Calculations on thermal ALD of Cu on Cu(111) from [Cu(iPr-amd)]2, then NH3, then H2 (doses: 10 Pa for 2 s then 100 Pa for 10 s then 100 Pa for 10 s, with 5 s purges, iPr-amd: N,N'-diisopropylacetamidinate) with a mean-field microkinetic model on RPBE//rev-vdW-DF2 (worse than guessing on published processes) (remark: this model missed its lab check; the precursor already loosens a ligand as it lands; the model has no sink for the precursor's carbon, so any that stays limits growth; no growth of Cu; that may be false, as this functional puts deposition too far uphill) yield a net Cu growth per cycle (100 °C) of 0.00 atoms/nm², a net Cu growth per cycle (200 °C) of 0.00 atoms/nm², a net Cu growth per cycle (300 °C) of 0.00 atoms/nm² and a net Cu growth per cycle (400 °C) of 0.00 atoms/nm².